Computed values

HSE06 run on InSbO3, Hg substituting for In in a sheet, 1 in 6 (remark: doubtful: a missing or small moment may come from starting with too little spin, or none) finished: work function = 5.99 eV
optB88-vdW run on trigonal Ti2NbSiC4 (No. 156), (11-20) facet, 6.5 Å slab finished: work function = 3.76 eV